Simulation summary

r2SCAN with HSE06 band edges run on rhombohedral YOF in R-3m, Se on F's site (remark: an unsure finite-size correction; the host's gap may be too narrow; this method missed its lab check) finished: transition level above valence band (+5/+3) = 1.77 eV, transition level below conduction band (+5/+3) = 4.87 eV, transition level above valence band (+3/+1) = 1.83 eV, transition level below conduction band (+3/+1) = 4.81 eV